First-principles data

| formula | symmetry | case | functional | remark | result |
|---|---|---|---|---|---|
| IrRh2NiAl4 intermetallic | #166 | (10-10) slab, 6.0 Å thick film | HISS | - | workfunction 4.51 eV |
| RbK2Br3 (rubidium potassium bromide) | #1 | - | HSE06 | - | density ρ 2.863 g/cm3; nearest-neighbor distance averaged over all atoms 3.336 Å; lattice parameter a 8.108 Å; b-axis lattice constant 8.111 Å; length of lattice vector c 8.653 Å; mean interatomic distance between rubidium and its 6 nearest neighbouring atoms 3.432 Å |
| NbCuIn2 intermetallic | #123 | - | optPBE-vdW | - | electronic density of states near the Fermi level (within about 0.4 eV) 0.348 states/eV per atom |
| InGa3Al3P7 (indium gallium aluminum phosphide) | #160 | neutral V_{Ga} (site 2 of 3), calculated in a cell of 42 atoms | r2SCAN | doubtful | total spin moment ms of the cell 1 μ_B |
| WTaAs3 (tungsten tantalum arsenide) | #12 | (001) slab, 8.0 Å thick film | r2SCAN | - | workfunction 4.61 eV |
| α-titanium(III) oxide | - | - | rSCAN | - | electronic density of states near the Fermi level (within about 0.4 eV) 0.553 states/eV per atom |
| AgCuAl4 | P3m1 | (11-20) surface, 8.5 Å film | HSE06 | - | workfunction 3.98 eV |
| Ru7Co intermetallic | #187 | (11-20) slab, 4.0 Å thick film | LDA | - | workfunction 4.40 eV |
| Cd2HgZn3Se6 | Cm | neutral Hg-on-Cd antisite (site 1 of 2), 36-atom cell | HSE06 | - | computed widest DOS gap near the Fermi level EF 1.344 eV; computed occupied-unoccupied gap 1.344 eV |
| calcium metagermanate wollastonite | - | Mn_{Ge} (site 2 of 3), 1/6 substitution | r2SCAN | - | total spin moment ms of the cell 3 μ_B; largest local spin magnetic moment μ_spin 2.392 μ_B |
| γ-gallium selenide | - | vanadium-for-selenium substitution (site 2 of 2), 1/14 substitution | r²SCAN+rVV10 | doubtful | ΔE_sub 4.09 eV |
| germanium monosulfide | #38 | Sb_{Ge} (4-fold site), 1/12 substitution | HSE06 | doubtful: it includes the strain energy of another functional's geometry | ΔE_sub 0.68 eV |